DFT (r2SCAN) gives bulk GaAs (F-43m) in which 3.7% of the gallium sites are occupied by silicon (impurity density 8.1×10²⁰ cm⁻³) (regular array of uncharged dopant atoms, r2SCAN-optimized cell of the undoped host, site point group -43m) (remark: not checked against measurements) a mean nearest-neighbor distance of Si of 2.405 Å, a displacement of Si from the lattice site of 0.00 Å and a mean nearest-neighbor distance of the replaced atom in the undoped host of 2.454 Å.
DFT (r2SCAN) predicts that InGaZnO4 (R3m) with Si on 11.1% of the Zn sites (1.4×10²¹ cm⁻³) (crystal with Ga and Zn in separate layers, periodic array of neutral dopants, at the undoped r2SCAN lattice, site symmetry m) (remark: not checked against measurements; the cell's shape limits the site symmetry) has a mean nearest-neighbor distance of Si of 1.665 Å, a shortest nearest-neighbor distance of Si of 1.662 Å, a longest nearest-neighbor distance of Si of 1.672 Å, a displacement of Si from the lattice site of 0.10 Å and a mean nearest-neighbor distance of the replaced atom in the undoped host of 1.987 Å.
DFT (r2SCAN) predicts that bulk InP (F-43m) in which 3.7% of the indium sites are occupied by silicon (impurity density 7.3×10²⁰ cm⁻³) (neutral dopant in a periodic supercell, lattice parameters fixed at undoped r2SCAN+rVV10 values, -43m site symmetry) (remark: not checked against measurements) has a mean nearest-neighbor distance of Si of 2.319 Å, a displacement of Si from the lattice site of 0.00 Å and a mean nearest-neighbor distance of the replaced atom in the undoped host of 2.549 Å.
DFT (r2SCAN) gives Ge (Fd-3m) with Si on 0.781% of the Ge sites (3.4×10²⁰ cm⁻³) (periodic array of neutral dopants, at the undoped r2SCAN lattice, site symmetry -43m) (remark: not checked against measurements) a mean nearest-neighbor distance of Si of 2.419 Å, a displacement of Si from the lattice site of 0.00 Å and a mean nearest-neighbor distance of the replaced atom in the undoped host of 2.458 Å.
DFT (r2SCAN) gives bulk GaN (P63mc) in which silicon occupies 6.25% of the gallium positions (impurity density 2.7×10²¹ cm⁻³) (regular array of uncharged dopant atoms, r2SCAN-optimized cell of the undoped host, site point group 3m) (remark: not checked against measurements) a mean nearest-neighbor distance of Si of 1.788 Å, a shortest nearest-neighbor distance of Si of 1.783 Å, a longest nearest-neighbor distance of Si of 1.790 Å, a displacement of Si from the lattice site of 0.00 Å and a mean nearest-neighbor distance of the replaced atom in the undoped host of 1.948 Å.
DFT (r2SCAN) predicts that P42/mnm SnO2 containing 8.6×10²⁰ Si atoms/cm³ in place of 3.12% of the Sn atoms (periodic array of neutral dopants, at the undoped r2SCAN lattice, site symmetry mmm) (remark: not checked against measurements) has a mean nearest-neighbor distance of Si of 1.858 Å, a shortest nearest-neighbor distance of Si of 1.842 Å, a longest nearest-neighbor distance of Si of 1.889 Å, a displacement of Si from the lattice site of 0.00 Å and a mean nearest-neighbor distance of the replaced atom in the undoped host of 2.064 Å.
DFT (r2SCAN) gives Si-doped Ge (Fd-3m, 6.8×10²⁰ cm⁻³, 1.56 at.% substitutional Si) (regular array of uncharged dopant atoms, r2SCAN-optimized cell of the undoped host, site point group -43m) (remark: not checked against measurements) a mean nearest-neighbor distance of Si of 2.420 Å, a displacement of Si from the lattice site of 0.00 Å and a mean nearest-neighbor distance of the replaced atom in the undoped host of 2.458 Å.
DFT (r2SCAN) predicts that bulk InP (F-43m) in which 3.7% of the phosphorus sites are occupied by silicon (impurity density 7.3×10²⁰ cm⁻³) (neutral dopant in a periodic supercell, lattice parameters fixed at undoped r2SCAN+rVV10 values, -43m site symmetry) (remark: not checked against measurements) has a mean nearest-neighbor distance of Si of 2.542 Å, a displacement of Si from the lattice site of 0.00 Å and a mean nearest-neighbor distance of the replaced atom in the undoped host of 2.549 Å.